Simulation summary

DFT (r2SCAN) predicts that the point defect Bi_Sb (8-fold site) in hexagonal Zr5Sb4 (space group P63/mcm) (1 out of 16) has an electronic DOS in a window of about ±0.4 eV centered on the Fermi energy of 0.569 states/eV per atom. HSE12 gives the point defect Br_S in monoclinic Ag3SF2 (space group C2/m) (1 out of 5) an electronic DOS in a window of about ±0.4 eV centered on the Fermi energy of 0.098 states/eV per atom. DFT-PBEsol predicts that Ag2PO4 (space group Fddd) has an electronic DOS in a window of about ±0.4 eV centered on the Fermi energy of 0.342 states/eV per atom. AM05 predicts that tetragonal Sn2AgGeAs4 (space group I-42m) has an electronic DOS in a window of about ±0.4 eV centered on the Fermi energy of 0.348 states/eV per atom. r²SCAN+SOC predicts that face-centered cubic palladium has an electronic DOS in a window of about ±0.4 eV centered on the Fermi energy of 1.740 states/eV per atom. DFT (r2SCAN) predicts that tetragonal AlZnIr2 (space group P4/mmm) has an electronic DOS in a window of about ±0.4 eV centered on the Fermi energy of 0.264 states/eV per atom. r²SCAN+rVV10 predicts that the point defect Ta_W× (next to 1 S and 5 Se) in monoclinic W3TaS3Se5 (space group Cm) (supercell size: 24 atoms) has an electronic DOS in a window of about ±0.4 eV centered on the Fermi energy of 0.407 states/eV per atom. BLYP gives tetragonal LaMgSb2 (space group P4/nmm) an electronic DOS in a window of about ±0.4 eV centered on the Fermi energy of 0.459 states/eV per atom. r²SCAN+rVV10 gives the point defect Pd_Ni× (site 2 of 4) in tetragonal Ni9Pd2Co (space group P4/mmm) (supercell size: 48 atoms) an electronic DOS in a window of about ±0.4 eV centered on the Fermi energy of 1.101 states/eV per atom, a spin polarisation near the Fermi level of -73.92 %, a net spin magnetization integrated over the cell of 38.62 μB and a maximum local spin moment of 2.110 μB. DFT-PBEsol predicts that orthorhombic Al6Pd4NbHf5 (space group Amm2) has an electronic DOS in a window of about ±0.4 eV centered on the Fermi energy of 0.588 states/eV per atom. r²SCAN+rVV10 gives the point defect v_Mn× in orthorhombic MnVTa (space group Imma) (supercell size: 36 atoms) (remark: doubtful: the cells may be in different spin or electronic states, so their differences needn't come from the stated change) an electronic DOS in a window of about ±0.4 eV centered on the Fermi energy of 0.878 states/eV per atom. DFT-PBEsol predicts that Nb substituting for Hf in HfZrN2 (space group Pmmn) (1 in 8) has an electronic DOS in a window of about ±0.4 eV centered on the Fermi energy of 0.265 states/eV per atom.